crystal & space group & case & method & N(E) within ~0.4 eV of EF [states/eV per atom] \\
\hline
Cs2NaYbCl6 & Fm-3m & chlorine-site bromine, 1 of 24 replaced & LDA & 1.777 \\
Rh2Pd7 & P-31m & neutral Pd-on-Rh antisite, 27-atom cell & HISS & 1.096 \\
ScCu6O8 & Fm-3m & neutral native copper interstitial, 60 atoms per supercell & r2SCAN & 0.427 \\
La2Pd3AgP4 & C222 & palladium-site platinum (4-fold site), 1 of 9 replaced & PBEsol & 0.336 \\
LaIr2Ge & I41/amd & - & MS1 & 0.415 \\
Nb2Pt9Au & P4/mmm & neutral Pt vacancy (site 4 of 4), 24-atom cell & r2SCAN+SOC & 0.482 \\
Ti2RuPt5 & Pbam & neutral titanium-on-platinum antisite (site 3 of 3), 32 atoms per supercell & r2SCAN+SOC & 0.501 \\
Sr2Ni2Sb2N & P-1 & - & HSE06 & 0.414 \\